Calculations on Nb substituting for Ti in Hf2ZrTiN4 in P2/m (1 in 4) with DFT-PBEsol (remark: doubtful: it includes the strain energy of another functional's geometry) yield a substitution energy of 1.19 eV.

With PBE+D2, we obtain for a 2D sheet of molybdite (MoO3) (N = 2 layers) an ionization energy of 8.46 eV. When MoO3 (Pnma) is measured, the ionisation energy is 9.5 eV.

With DFT-PBEsol, we obtain for Pb2NbTiO6 in P4/mmm a density of states within about 0.4 eV of the Fermi level of 0.237 states/eV per atom.

Calculations on trigonal ordered Ge0.5SiSn0.5C in P3m1 with PBE+D3 yield a volume of 15.7 Å³/atom.

Calculations on a 2D sheet of trigonal HfTe2 in P-3m1 (N = 3 layers) with PBE+D3(BJ) yield a mean distance to the nearest neighbour of 2.873 Å, a height between the outermost atoms of 16.82 Å and a mean spacing of the layers of 6.610 Å.

With PET-MAD-S 1.6 (machine-learned potential), we obtain for monoclinic Ge2BiSbTe2Se3 in Cm (remark: doubtful: the cell and its end members may not have kept one structure) an energy of mixing from Ge2BiSbTe5 and Ge2BiSbSe5 in the Cm structure of 6.301 meV/atom.

With PBE+U, we obtain for a (1 0 0)-oriented orthorhombic CdMnTe2 surface in Pmn2_1 (d_slab = 6.9 Å) (remark: not the ground state) a largest spin moment on one atom of 4.566 μB.

With DFT-PBE, we obtain for a chlorine atom occupying an oxygen lattice site (site 3 of 4) in rhombohedral SrCaIr3O8 in R3m (1 of 16 replaced) a density of states within about 0.4 eV of the Fermi level of 0.442 states/eV per atom.